Simulation summary

According to r²SCAN+U, BaF₆Si (R-3m) has a B_0 of 62 GPa.
According to r²SCAN, the Sr-Mg-Au compound SrMgAu₅ (I-4m2) has an enthalpy of formation of -0.58 eV per atom.
At the r²SCAN+rVV10 level, Tl₂SnTe₃ (thallium tin telluride) (Pnma) shows a total magnetic moment per atom of 0.00 μB/atom.
According to r²SCAN, dilute-limit Si incorporation in Hf₁₁N₁₂ (hafnium nitride) (P-1) has an enthalpy of solution of Si substituting for N of 3.41 eV, a solution energy of Si on the N site at saturation of 4.04 eV and a relaxation volume of Si on the N site of 9.6 Å³.
At the r²SCAN level, the (310) facet of Mo₃Ni₂N (molybdenum nickel nitride) (P4₁32) (no spin) shows an E_surf of 2.93 J m-2.
According to r²SCAN, stannite Ag₂CdS₄Sn has a high-frequency dielectric constant ε_∞ (r2SCAN) of 6.90.
According to r²SCAN, the (001) facet of Ti-Ta-Re compound Ti₆TaRe₂ (C2/m) has an E_surf of 1.95 J m-2.
According to r²SCAN, the Nb-W compound Nb₄W₃ (R-3m) has a crystal density of 12.95 g/cm^3, an E_hull (compound itself excluded from the hull) of 6 meV per atom, an atomization energy per atom of 7.13 eV per atom and a DOS at the Fermi level of 0.81 per eV per atom.
At the r²SCAN+D4 level, MoSeTe (P-3m1) shows a total magnetic moment per atom of 0.00 μB/atom.
According to r²SCAN, BaGe₂O₅ (Cmce) has a crystal density of 6.13 g/cm^3, an E_hull (compound itself excluded from the hull) of 29 meV per atom and an atomization energy per atom of 5.24 eV per atom.
At the derived from a search for surface states (r²SCAN) level, LaSb3O9 (Cmcm) (remark: may differ on a face or cut of like energy) shows a fraction of the bulk semilocal band gap retained at the surface of 62 %.
At the r²SCAN+rVV10 level, Cd₇CoCu₁₆S₁₆Sn₈Te₁₆ (Fmm2) shows a shear modulus μ of 22 GPa and an E-modulus of 58 GPa.
At the RPBE level, the (10-10) facet of La-Hg-Ga compound LaHgGa (P6₃mc) (slab: large) shows a hydrogen adsorption energy calculated with the RPBE functional of -0.289 eV.
According to r²SCAN, LaCu₃Si₂ (lanthanum copper silicide) (C2/m) has an elongation of the equilibrium crystal habit of 1.03, an equilibrium crystal shape (ECS) flatness of 1.13, a fraction of the Wulff shape covered by the predominant {hkl} family of 14 %, an average surface energy γ_avg of the Wulff particle of 1.294 J m-2, a 5 nm particle formation energy of -0.293 eV per atom and a sphericity Ψ of the equilibrium particle shape of 0.95.
According to r²SCAN+rVV10, the (110) surface of W5Si3 (I4/mcm) has a workfunction of 4.87 eV.
At the r²SCAN level, Y3AlN2 (P63/mmc) shows a crystal density of 4.84 g/cm^3, an E_hull (compound itself excluded from the hull) of 122 meV per atom, an atomization energy per atom of 5.62 eV per atom and a DOS at the Fermi level of 0.34 per eV per atom.
At the r²SCAN level, dilute-limit Ru incorporation in CHf₃Si (Cmcm) shows a Ru solution enthalpy of 0.36 eV, an enthalpy of dissolution per Ru atom at saturation of 1.57 eV and a ΔV per Ru atom of 2.3 Å³.
According to r²SCAN, β-Nb2C (P-31m) has a crystal density of 7.80 g/cm^3, an E_hull (compound itself excluded from the hull) of 21 meV per atom, an atomization energy per atom of 7.40 eV per atom and a DOS at the Fermi level of 0.37 per eV per atom. Experimentally, Nb2C (hexagonal) has a density of 7.8 g/cm³ (298 K). Experimentally, Nb2C (hexagonal, P63/mmc) has a cohesive energy of 8.1 eV per atom (atomization energy from thermochemical data at 298 K).
According to r²SCAN, the (111) facet of Cu₃AlSe₄ (copper aluminum selenide) (I-42m) has an E_surf of 0.53 J m-2.
At the r²SCAN level, CuGeAsS (Pmn21) shows a total magnetic moment per atom of 0.00 μB/atom.
According to r²SCAN with spin-orbit coupling, Ag₂InAlSe₄ (silver indium aluminum selenide) (I-4) has a Δ_SO (r2SCAN+SOC) of 0.199 eV, a r²SCAN spin-splitting energy ΔE at the VBM of 27 meV, a linear spin-splitting coefficient at the valence band maximum (r2SCAN) of 0.30 eV Å, a r2SCAN Rashba fraction of the VBM spin texture of 0.00 % and a proportion of spin along one axis at the top of the valence band (r2SCAN meta-GGA) of 50 %.
At the r²SCAN level, N at an interstitial site (Nᵢ) in Fe₅B₂ (iron boride) (Cmmm) shows a binding energy of an extra nitrogen atom to the host lattice of -0.39 eV, a change in cell volume induced by one extra nitrogen atom of 8.7 Å³ and a difference in total cell magnetic moment (with minus without one interstitial N atom) of 0.92 μB.
At the GGA-PBEsol level, CaLaCo₄As₄ (calcium lanthanum cobalt arsenide) (P4/mmm) shows a B_0 of 106 GPa.
At the r²SCAN level, Sc5Rh2 (P63/mmc) shows a B_0 of 93 GPa.
According to r²SCAN, Mn6BP (C2) has an enthalpy of formation of -0.26 eV per atom.
At the r²SCAN+rVV10 level, CoCr₂Se₄ (cobalt chromium selenide) (C2/m) shows a V/N of 18.6 Å3/atom.
According to RPBE, the (001) facet of RhBiSb (rhodium bismuth antimonide) (P2₁/c) has a workfunction of 4.23 eV.
At the HSE level, FMoO₄Sm (P2₁/c) (remark: 4f levels left out) shows a calculated minimum vertical gap between the valence and conduction bands of 5.60 eV.
At the band alignment in G0W0 (on r²SCAN's bands) level, the (001) surface of Ba3Si2As4 (C2/c) shows a G0W0 ionization potential of the most stable surface of 4.56 eV and a depth of the G0W0 conduction band minimum below the vacuum level at the most stable surface of 2.99 eV.
According to RPBE, the (121) facet of Ho₂AlSi₂ (holmium aluminum silicide) (Immm) has a hydrogen adsorption energy calculated with the RPBE functional of -0.42 eV.
According to r²SCAN+rVV10, the Pd-Bi compound PdBi (P6₃/mmc) has a crystal density of 11.75 g/cm^3, an E_hull (compound itself excluded from the hull) of -44 meV per atom, an atomization energy per atom of 3.80 eV per atom and a DOS at the Fermi level of 0.42 per eV per atom. When it is measured, the density is 11.88 g/cm³ (sobolevskite, X-ray density).
At the r²SCAN+U level, Cu₈MnNb₄O₃₂Sr₈Y₃ (P1) (remark: the magnetic order is undecided) shows a maximum local magnetic moment of 3.43 μB, a magnetization of 0.07 T and an E(lowest non-FM order) − E(FM) of -136 meV per magnetic atom.